Computed values

Formula & System & Theory & Remark & Result \\
\hline
bare W(110) & Al atom (in CH3Al; bonded to C, and to 4 W of the surface) of reacted AlMe3 (split into CH3Al (on W) and 2 × CH3 (on W)), coverage 0.88 per nm² & r²SCAN+rVV10 & other products may be lower & Al–C bond length 1.96 angstrom; smallest r(Al–W) to a substrate atom 2.61 angstrom; length of the longest bond from aluminum to surface tungsten 3.05 angstrom; Δz above the uppermost heavy atom of the adsorbate-free surface 2.1 angstrom \\
clean α-Al$_{2}$O$_{3}$(0001) surface & Al atom (in CH3Al; bonded to C, and to 3 O of the surface) of reacted AlMe3 (split into CH3Al (on O) and 2 × CH3 (on Al)), coverage 0.73 per nm² & r²SCAN+rVV10 & other products may be lower & Al–C bond length 1.92 angstrom; smallest r(Al–O) to a substrate atom 1.81 angstrom; length of the longest bond from aluminum to surface oxygen 1.85 angstrom; Δz above the uppermost heavy atom of the adsorbate-free surface 1.0 angstrom \\
adsorbate-free Cu(111) & Al atom (bonded to 2 C, and to 3 Cu of the surface) of intact adsorbed AlHMe2, coverage 1.14 per nm² & r²SCAN+rVV10 & - & Al–C bond length 1.97 angstrom; smallest r(Al–Cu) to a substrate atom 2.49 angstrom; length of the longest bond from aluminum to surface copper 2.66 angstrom; Δz above the uppermost heavy atom of the adsorbate-free surface 2.2 angstrom \\
hydrogen-passivated Si(100)-2×1 surface with a single H on every dimer atom & Al atom (in C4H10Al; bonded to 2 C, and to Si of the surface) of the adsorbed product of the step Si-H* + AlEt3 → Si-AlEt2* + C2H6, coverage 0.85 per nm² & r²SCAN+rVV10 & the product may have lower forms & Al–C bond length 1.96 angstrom; adsorbate–substrate bond distance d(Al–Si) 2.46 angstrom; Δz above the uppermost heavy atom of the adsorbate-free surface 2.3 angstrom \\
hydroxylated (111) surface of MgO with a bridging OH coverage of 13.1 nm⁻² & Al atom (bonded to 3 C, and to O of the surface) of intact adsorbed AlMe3, coverage 1.09 per nm² & r²SCAN+rVV10 & - & Al–C bond length 2.00 angstrom; adsorbate–substrate bond distance d(Al–O) 1.90 angstrom; Δz above the uppermost heavy atom of the adsorbate-free surface 2.2 angstrom \\
adsorbate-free Ru(0001) & Al atom (bonded to 2 C, and to 3 Ru of the surface) of intact adsorbed AlHMe2, coverage 0.99 per nm² & r²SCAN+rVV10 & at best metastable, as a reacted form is lower & Al–C bond length 1.99 angstrom; smallest r(Al–Ru) to a substrate atom 2.47 angstrom; length of the longest bond from aluminum to surface ruthenium 2.52 angstrom; Δz above the uppermost heavy atom of the adsorbate-free surface 1.9 angstrom \\
amorphous SiO$_{2}$ surface at a coverage of 4.1 OH per nm² & Al atom (in CH3Al; bonded to C, and to 2 O of the surface) of the adsorbed product of the step O-H* + O-AlMe2* → (O)2AlMe* + CH4 (earlier: AlMe3 monomer binds at O-H and loses Me as CH4), coverage 0.69 per nm² & r²SCAN+rVV10 & one small patch, and a learned potential made the glass; the surface is metastable, as it has a lower form; the product may have lower forms & Al–C bond length 1.92 angstrom; smallest r(Al–O) to a substrate atom 1.69 angstrom; length of the longest bond from aluminum to surface oxygen 1.70 angstrom; Δz above the uppermost heavy atom of the adsorbate-free surface 0.5 angstrom \\
pristine am-InGaZnO$_{4}$ surface & Al atom (in CH3Al; bonded to C, and to 2 O of the surface) of the adsorbed product of the step AlMe2* → AlMe* + Me* (earlier: AlMe3 monomer dissociates at its bond to Me), coverage 0.86 per nm² & r²SCAN+rVV10 & one small patch, and a learned potential made the glass; the product may have lower forms & Al–C bond length 1.94 angstrom; smallest r(Al–O) to a substrate atom 1.69 angstrom; length of the longest bond from aluminum to surface oxygen 1.72 angstrom; Δz above the uppermost heavy atom of the adsorbate-free surface -0.3 angstrom \\
NH$_{2}$/NH$_{3}$-terminated AlN(0001) (3:1, one adsorbate on each top Al atom) & Al atom (bonded to 2 C and Cl, and to N of the surface) of intact adsorbed AlMe2Cl, coverage 1.00 per nm² & r²SCAN+rVV10 & the slab has an unscreened polarization field & Al–C bond length 1.97 angstrom; Al–Cl bond length 2.20 angstrom; adsorbate–substrate bond distance d(Al–N) 2.03 angstrom; Δz above the uppermost heavy atom of the adsorbate-free surface 2.1 angstrom \\